DFT results

Within OFR2, SrLaVO4 (Cmcm) is found to have a magnetization M of 0.29 Bohr magnetons per atom. Within LDA, Na3TaF8 (C2/c, no. 15) (at 8 GPa) is found to have a calculated minimum vertical band gap of 5.160 eV. PdIn3Bi3 (I4mm, no. 107) was studied in HSE06, where its enthalpy of formation equals -0.10 eV/atom. Within PET-MAD-S 1.6 (machine-learned potential), Ti4InPbN2 (P-6m2, no. 187) (remark: without LO-TO splitting) is found to have a maximum zone-center phonon frequency (no LO-TO splitting) of 525 cm⁻¹.